Computed values

amorphous Si3N4 with 4.3 NH2 and 4.3 NH per nm², reaction C4H11O3Si* + H2 → Si(nBu)(OH)3 + H* at a full inhibitor layer of butyltrihydroxysilane (bound by Si(nBu)(OH)3 + NH2* → SiC4H11O3* + NH3; 3.4 per nm²), 1.16 nm² cell
functional: r2SCAN+rVV10
remark: one patch of a glass that a learned potential made; the slab has a lower form
dTS(H–O) of the bond formed in the reaction: 1.19 Å
dTS(H–Si) of the bond formed in the reaction: 1.69 Å
transition-state distance of the cleaved H-H bond: 1.00 Å
dTS(O–Si) of the bond cleaved in the reaction: 1.88 Å
lower limit on the imaginary-mode wavenumber at the TS: 1132 cm⁻¹
zero-point energy correction to the transition-state energy relative to the separated reactants: 0.12 eV

amorphous SiO₂ film surface with an areal OH density of 4.1/nm², reaction O-H* + Cu(hfac)2 → O-Cu(hfac)* + Hhfac (Cu(hfac)2 = bis(hexafluoroacetylacetonato)copper), 2.90 nm² supercell
functional: r2SCAN+rVV10
remark: one patch of a glass that a learned potential made; the slab has a lower form
dTS(H–O) of the bond formed in the reaction: 1.07 Å
dTS(Cu–O) of the bond formed in the reaction: 1.96 Å
dTS(O–H) of the bond cleaved in the reaction: 1.40 Å
shorter of the two scissile copper–oxygen bond distances at the transition state: 1.97 Å
copper–oxygen distance in the transition state for the longer of the two such bonds broken in the reaction: 2.62 Å
lower limit on the imaginary-mode wavenumber at the TS: 167 cm⁻¹

ZnO(0001) (wurtzite, hydroxylated, bridging OH 5.6/nm²), reaction C3H9OSi* + H* → C3H10OSi at a full inhibitor layer of (dimethylamino)trimethylsilane (bound by SiMe3(NMe2) + H* → SiC3H9* + C2H7N; 2.8 per nm²), 1.44 nm² supercell
functional: r2SCAN+rVV10
remark: the polar slab has an unscreened field; the saddle may be that of another motion
dTS(H–O) of the bond formed in the reaction: 0.97 Å
dTS(O–H) of the bond cleaved in the reaction: 3.24 Å
shorter of the two scissile oxygen–zinc bond distances at the transition state: 2.17 Å
oxygen–zinc distance in the transition state for the longer of the two such bonds broken in the reaction: 4.07 Å
lower limit on the imaginary-mode wavenumber at the TS: 142 cm⁻¹
ZPE correction to the barrier: -0.01 eV

La₂O₃(0001) (hexagonal, hydroxylated, 10.0 OH/nm²), reaction O-H* + MoO2Cl2 → O-MoOCl2(OH)*, 1.20 nm² supercell
functional: r2SCAN+rVV10
remark: other bonds change too; the saddle may be that of another motion; the slab has a lower form; the surface has many forms, and lower ones may exist
dTS(H–O) of the bond formed in the reaction: 0.97 Å
dTS(Mo–O) of the bond formed in the reaction: 1.80 Å
dTS(O–H) of the bond cleaved in the reaction: 2.61 Å
lower limit on the imaginary-mode wavenumber at the TS: 67 cm⁻¹

hydroxylated m-ZrO₂(1̄11) at a bridging OH density of 4.5 per nm², functionalised by O-H* + MoOCl₄ → O-MoOCl₃* + HCl, reaction MoOCl3* + H2 → MoHCl3(OH)*, 1.33 nm² supercell
functional: r2SCAN+rVV10
dTS(H–O) of the bond formed in the reaction: 1.35 Å
dTS(Mo–H) of the bond formed in the reaction: 1.88 Å
transition-state distance of the cleaved H-H bond: 0.91 Å
lower limit on the imaginary-mode wavenumber at the TS: 1086 cm⁻¹

molybdenum (110) surface with an ordered (2×1) oxygen adlayer in three-fold hollows at half-monolayer coverage, reaction C4H9S* → C4H8 + S* + H* at a full inhibitor layer of butanethiol (bound by BuSH → C4H9S* + ½ H2; 5.0 per nm²), 1.82 nm² supercell
functional: r2SCAN+rVV10
dTS(H–O) of the bond formed in the reaction: 1.33 Å
dTS(S–C) of the bond cleaved in the reaction: 2.59 Å
dTS(C–H) of the bond cleaved in the reaction: 1.29 Å
lower limit on the imaginary-mode wavenumber at the TS: 1360 cm⁻¹

a-Ta₂O₅ at 4.7 OH nm⁻² with surface-bound O-Mo(PhEt)(PhEt·H)* from the bis(ethylbenzene)molybdenum + O-H* step that moves H onto a PhEt ring, reaction Mo(PhEt)(PhEt·H)* + H2 → MoH(PhEt)(PhEt·H)* + H* (with that H on an atom that held the fragment), 1.27 nm² supercell
functional: r2SCAN+rVV10
remark: one patch of a glass that a learned potential made; the precursor's own reaction is doubtful; the reference surface isn't in its lowest form; the slab has a lower form; the surface rearranged as it relaxed
dTS(H–O) of the bond formed in the reaction: 1.15 Å
dTS(Mo–H) of the bond formed in the reaction: 1.77 Å
transition-state distance of the cleaved H-H bond: 1.14 Å
lower limit on the imaginary-mode wavenumber at the TS: 760 cm⁻¹

Cu2O(100) with 5.6 bridging OH per nm² (a model of copper's native oxide), carrying the product of O-H* + Ru(EtCp)(NC4H4) → O-Ru(EtCp)* + pyrrole, reaction Ru(EtCp)* + H2 → RuH(EtCp)* + H* (with that H on an atom that held the fragment), 1.43 nm² supercell
functional: r2SCAN+rVV10
remark: the precursor's own reaction is doubtful
dTS(H–O) of the bond formed in the reaction: 1.24 Å
dTS(Ru–H) of the bond formed in the reaction: 1.77 Å
transition-state distance of the cleaved H-H bond: 1.07 Å
lower limit on the imaginary-mode wavenumber at the TS: 1192 cm⁻¹

clean Cu(111), reaction C2F3O2* + H2O → CF3COOH + OH* at a full inhibitor layer of CF3COOH (bound by CF3COOH → C2O2F3* + ½ H2; 6.1 per nm²), 1.48 nm² supercell
functional: r2SCAN+rVV10
dTS(H–O) of the bond formed in the reaction: 0.98 Å
dTS(O–H) of the bond cleaved in the reaction: 2.01 Å
O-Cu interatomic distance at the TS geometry (min. of 3 bonds broken in the reaction): 2.19 Å
longest oxygen–copper distance in the transition state among the 3 such bonds broken in the reaction: 2.73 Å
lower limit on the imaginary-mode wavenumber at the TS: 269 cm⁻¹
zero-point energy correction to the transition-state energy relative to the separated reactants: 0.08 eV

O-Ru(C₅H₅)*-bearing amorphous Al₂O₃ (7.2 OH per nm²) from O-H* + Ru(C5H5)2 → O-Ru(C₅H₅)* + C5H6, reaction Ru(C5H5)* + H2 → RuH(C5H5)* + H* (with that H on an atom that held the fragment), 1.11 nm² supercell
functional: r2SCAN+rVV10
remark: one patch of a glass that a learned potential made; the slab has a lower form
dTS(H–O) of the bond formed in the reaction: 1.23 Å
dTS(Ru–H) of the bond formed in the reaction: 1.71 Å
transition-state distance of the cleaved H-H bond: 1.11 Å
lower limit on the imaginary-mode wavenumber at the TS: 879 cm⁻¹
zero-point energy correction to the transition-state energy relative to the separated reactants: 0.08 eV

amorphous Si₂N₂O substrate exposing 1.7 NH₂, 3.4 OH and 3.4 NH sites per square nanometer, reaction N-H* + Hf(OtBu)4 → N-Hf(OtBu)3* + tBuOH (Hf(OtBu)4 = tetrakis(tert-butoxo)hafnium), 1.18 nm² supercell
functional: r2SCAN+rVV10
remark: crowded by its periodic images; one patch of a glass that a learned potential made; the slab has a lower form
dTS(H–O) of the bond formed in the reaction: 1.19 Å
dTS(Hf–N) of the bond formed in the reaction: 2.29 Å
dTS(N–H) of the bond cleaved in the reaction: 1.34 Å
lower limit on the imaginary-mode wavenumber at the TS: 962 cm⁻¹

clean Ru(0001), reaction C2F3O2* + H2 → CF3COOH + H* at a full inhibitor layer of CF3COOH (bound by CF3COOH → C2O2F3* + ½ H2; 6.3 per nm²), 1.57 nm² supercell
functional: r2SCAN+rVV10
dTS(H–O) of the bond formed in the reaction: 1.13 Å
transition-state distance of the cleaved H-H bond: 1.19 Å
shorter of the two scissile oxygen–ruthenium bond distances at the transition state: 2.17 Å
oxygen–ruthenium distance in the transition state for the longer of the two such bonds broken in the reaction: 2.19 Å
lower limit on the imaginary-mode wavenumber at the TS: 891 cm⁻¹
zero-point energy correction to the transition-state energy relative to the separated reactants: 0.07 eV

Si₀.₅Ge₀.₅(100) with Si-OH and Ge-H on every dimer, zigzagging between the two sides of the row, reaction O-H* + RuO4 → O-RuO3(OH)*, 1.22 nm² supercell
functional: r2SCAN+rVV10
remark: one random arrangement of the alloy
dTS(H–O) of the bond formed in the reaction: 1.15 Å
dTS(Ru–O) of the bond formed in the reaction: 2.69 Å
dTS(O–H) of the bond cleaved in the reaction: 1.27 Å
lower limit on the imaginary-mode wavenumber at the TS: 896 cm⁻¹

clean TiN(100), reaction C8H18O3P* + H2 → OctPO3H2 + H* at a full inhibitor layer of octylphosphonic acid (bound by OctPO3H2 → PC8H18O3* + ½ H2; 5.0 per nm²), 1.78 nm² supercell
functional: r2SCAN+rVV10
remark: the saddle may be that of another motion
dTS(H–O) of the bond formed in the reaction: 0.97 Å
transition-state distance of the cleaved H-H bond: 3.45 Å
shorter of the two scissile oxygen–titanium bond distances at the transition state: 2.06 Å
oxygen–titanium distance in the transition state for the longer of the two such bonds broken in the reaction: 2.23 Å
lower limit on the imaginary-mode wavenumber at the TS: 265 cm⁻¹
zero-point energy correction to the transition-state energy relative to the separated reactants: 0.16 eV

amorphous HfO₂ film surface with an areal OH density of 6.7/nm², reaction C6H15OSi* + H2O → C6H16OSi + OH* at a full inhibitor layer of butyl(dimethylamino)dimethylsilane (bound by SiMe2(nBu)(NMe2) + H* → SiC6H15* + C2H7N; 2.5 per nm²), 1.19 nm² supercell
functional: r2SCAN+rVV10
remark: crowded by its periodic images; one patch of a glass that a learned potential made
dTS(H–O) of the bond formed in the reaction: 1.09 Å
dTS(O–Hf) of the bond formed in the reaction: 2.27 Å
dTS(O–H) of the bond cleaved in the reaction: 1.37 Å
dTS(O–Hf) of the bond cleaved in the reaction: 2.20 Å
lower limit on the imaginary-mode wavenumber at the TS: 234 cm⁻¹
zero-point energy correction to the transition-state energy relative to the separated reactants: 0.02 eV

silicon (100)-(2×1) surface in which every dimer carries one NH₂ group and one hydrogen atom (NH₂ always on the same side of the row), reaction Si-H* + RuO4 → Si-(RuO4·H)*, 1.18 nm² supercell
functional: r2SCAN+rVV10
dTS(H–O) of the bond formed in the reaction: 1.77 Å
dTS(O–Si) of the bond formed in the reaction: 2.44 Å
dTS(Si–H) of the bond cleaved in the reaction: 1.54 Å
lower limit on the imaginary-mode wavenumber at the TS: 143 cm⁻¹
zero-point energy correction to the transition-state energy relative to the separated reactants: -0.03 eV